Computed values

At the LDA level, 5L MoSe2 (AbA/BcB/CaC/AbA/CaC) (sites lettered from the bottom, anions in capitals) (remark: not checked against measurements) shows an interlayer spacing between layers 1 and 2 from the bottom (nearest atomic planes) of 3.039 angstrom, an interlayer spacing between layers 2 and 3 from the bottom (nearest atomic planes) of 3.046 angstrom, an interlayer spacing between layers 3 and 4 from the bottom (nearest atomic planes) of 3.046 angstrom and an interlayer spacing between layers 4 and 5 from the bottom (nearest atomic planes) of 3.039 angstrom. At the r²SCAN+rVV10 level, a 6-layer stack of WSe2 in AbA BcB AbA CaC BcB CaC stacking (sites lettered from the bottom, anions in capitals) shows an interlayer spacing between layers 1 and 2 from the bottom (nearest atomic planes) of 3.273 angstrom, an interlayer spacing between layers 2 and 3 from the bottom (nearest atomic planes) of 3.264 angstrom, an interlayer spacing between layers 3 and 4 from the bottom (nearest atomic planes) of 3.264 angstrom, an interlayer spacing between layers 4 and 5 from the bottom (nearest atomic planes) of 3.264 angstrom and an interlayer spacing between layers 5 and 6 from the bottom (nearest atomic planes) of 3.273 angstrom. According to optB86b-vdW, 6-layer WS2 in AbA BcB AbA CaC BcB CaC stacking (sites lettered from the bottom, anions in capitals) (remark: not checked against measurements) has an interlayer spacing between layers 1 and 2 from the bottom (nearest atomic planes) of 3.066 angstrom, an interlayer spacing between layers 2 and 3 from the bottom (nearest atomic planes) of 3.065 angstrom, an interlayer spacing between layers 3 and 4 from the bottom (nearest atomic planes) of 3.065 angstrom, an interlayer spacing between layers 4 and 5 from the bottom (nearest atomic planes) of 3.065 angstrom and an interlayer spacing between layers 5 and 6 from the bottom (nearest atomic planes) of 3.068 angstrom. At the rev-vdW-DF2 level, 4-layer GaS in the AbbA-BccB-AbbA-BaaB stacking order (sites lettered from the bottom, anions in capitals) (remark: not checked against measurements) shows an interlayer spacing between layers 1 and 2 from the bottom (nearest atomic planes) of 3.129 angstrom, an interlayer spacing between layers 2 and 3 from the bottom (nearest atomic planes) of 3.123 angstrom and an interlayer spacing between layers 3 and 4 from the bottom (nearest atomic planes) of 3.161 angstrom. At the rev-vdW-DF2 level, a GaSe multilayer of 4 layers with stacking sequence AbbA, BccB, CbbC, BaaB (sites lettered from the bottom, anions in capitals) (remark: not checked against measurements; sensitive to the choice of valence shells) shows an interlayer spacing between layers 1 and 2 from the bottom (nearest atomic planes) of 3.205 angstrom, an interlayer spacing between layers 2 and 3 from the bottom (nearest atomic planes) of 3.242 angstrom and an interlayer spacing between layers 3 and 4 from the bottom (nearest atomic planes) of 3.204 angstrom.